Simulation summary

* Rb2Cu2SnTe4 (Fmm2): r²SCAN+rVV10 shear modulus 17 GPa, Young's modulus 41 GPa
* BaPdAl4 (Pmma): DFT (r2SCAN) transport spin polarization (negative if minority spins dominate) 0.00 %, lowest intraband plasma frequency over all polarization directions 2.92 eV, maximum directional plasma frequency ωp,max 3.69 eV, resistivity scaling figure of merit ρ0 × λ 27.1 10⁻¹⁶ Ω m², resistivity–mean free path product along the most favorable axis 21.0 10⁻¹⁶ Ω m², ρλ along the worst axis 34.0 10⁻¹⁶ Ω m²
* ZnTeO4 (Cmmm): DFT (r2SCAN) ΔEf -1.23 eV per atom
* Y3Ge7 (Cmmm): DFT (r2SCAN) ΔEf -0.53 eV per atom
* Fe2Al3 (I4/mmm): DFT (r2SCAN) ΔEf -0.20 eV per atom
* Sc3TiN4 (Cmmm): the RPA on formation and cohesion (on r²SCAN's orbitals) atomisation energy per atom within the random phase approximation (RPA) 6.43 eV per atom
* ZnAlSbTe (Pmn21): r²SCAN+rVV10 theoretical density 4.95 g/cc, formation energy ΔEcp relative to the most competing phases 9 meV atom⁻¹, atomization energy per atom 3.04 eV per atom
* Er3Si5 (P-62m): DFT (r2SCAN) (remark: 4f levels left out) calculated bandgap 0.00 eV
* Sc2WC2 (C2/c): DFT-PBEsol shear modulus 111 GPa, Young's modulus 271 GPa
* thiospinel CuIr2S4 (Fd-3m): r²SCAN+rVV10 elongation of the equilibrium morphology 1, particle flatness (Wulff model) 1, proportion of the equilibrium particle surface occupied by the dominant facet type 45 %, weighted surface energy of the Wulff shape 1.225 J/m2, nanoparticle formation energy (size 5 nm) -0.330 eV per atom, sphericity of the Wulff shape 0.97
* cubic Sr2Si (Fm-3m): hybrid DFT (HSE06) calculated smallest direct band-gap energy Eg,dir 0.75 eV
* Ag2ZnSiTe4 (I-4): an optimally tuned hybrid with spin-orbit coupling calculated bandgap 1.61 eV
* MgInCrO4 (Imma): DFT (r2SCAN) shear modulus 70 GPa, Young's modulus 184 GPa
* Ag32Sn7WSe32 (Cm): r²SCAN+rVV10 shear modulus 10 GPa, Young's modulus 29 GPa
* trigonal Mg3As2: r²SCAN+rVV10 theoretical density 3.52 g/cc, atomization energy per atom 3.07 eV per atom; vs expt.: Mg3As2 (phase not stated): density 3.15 g/cm³ (298 K)
* BaBi2Nb2O9 (Cmc2_1): DFT (r2SCAN) ΔEf -2.48 eV per atom
* PbLa7Y24O48 (R-3): hybrid DFT (HSE06) calculated bandgap 1.09 eV
* Li3Ti2V3O10 (P-1): hybrid DFT (HSE06) ΔEf -2.76 eV per atom
* ScZr3 (0001) (P6_3/mmc): r²SCAN+rVV10 work function 4.19 eV
* RbNdZnSe3 (Cmcm): hybrid DFT (HSE06) (remark: 4f levels left out) calculated bandgap 2.88 eV
* La3InTe6 (Cmc2_1): r²SCAN+rVV10 ΔEf -1.48 eV per atom
* Ti3PtC2 (10-11) (P6_3/mmc): DFT (r2SCAN) specific surface energy 2.13 J/m2
* B2 AuZn: DFT (r2SCAN) ΔEf -0.22 eV per atom; vs expt.: formation enthalpy -46.1 kJ/mol, or -0.239 eV/atom (298 K)
* Eu2PBr2 (P-3m1), (0001) surface: r²SCAN+rVV10 work function 5.50 eV
* Hf3FeN (1 3 0) (Cmcm): DFT (r2SCAN) (remark: on (130), nearest to Hf) dissociation barrier of adsorbed H2O (r2SCAN) 0.16 eV, DFT-r2SCAN transition-state energy for bond cleavage in H2O -0.697 eV
* InGa2N3 (1 0 0) (Cmc2_1): r²SCAN+rVV10 (remark: from the mean of two faces 0.6 eV apart; about 0.6 eV more on a face of like energy) depth of the conduction band minimum below the vacuum level in semilocal DFT 4.14 eV, semilocal ionisation potential IP = E_vac − EV 5.64 eV
* BaMg2Au3 (30-31) (P6/mmm): DFT (r2SCAN) work function 3.02 eV
* RaY2O2 (I4/mmm): r²SCAN+rVV10 K0 34 GPa
* LaPd6Si4 (P-6m2): DFT (LDA) theoretical density 8.89 g/cc, formation energy ΔEcp relative to the most competing phases 2 meV atom⁻¹, DOS at the Fermi level 0.44 per eV per atom
* Fe5Be (Cmmm): DFT (r2SCAN) theoretical density 7.21 g/cc, formation energy ΔEcp relative to the most competing phases 44 meV atom⁻¹, atomization energy per atom 4.53 eV per atom, DOS at the Fermi level 0.39 per eV per atom
* Mn5Ge (Cmmm): r²SCAN+rVV10 atomic volume 13.7 A^3/atom
* ScNbN2 (Pnma): DFT (r2SCAN) atomic volume 11.3 A^3/atom